Within r²SCAN+rVV10, lone Ag atom on a substrate-free pristine InSe single layer (at its adsorption site) (remark: the spin state depends on the k-mesh) is found to have a Hirshfeld magnetic moment of Ag of 0.25 μ_B and a total magnetization of 1 μ_B. Within r²SCAN+rVV10, one Ag atom on free-standing graphene with a divacancy rebuilt as three pentagons and three heptagons (at the transition state for passing through) (remark: the spin state depends on the k-mesh) is found to have a Hirshfeld magnetic moment of Ag of 0.06 μ_B and a total magnetization of 1 μ_B. Within r²SCAN+rVV10, 1T-HfSe<sub>2</sub> monolayer, free-standing, with adjacent upper-face and lower-face Se vacancies at minimum separation and one Ag atom (at its adsorption site) (remark: the spin state depends on the k-mesh) is found to have a Hirshfeld magnetic moment of Ag of 0.01 μ_B and a total magnetization of 1 μ_B.